Calculated properties

* dissociation step *BHN(CH₃)₂ → *N(CH₃)₂ + *BH on the (111) facet of Mo: RPBE//rev-vdW-DF2 forward activation barrier from the adsorbed reactant 0.61 eV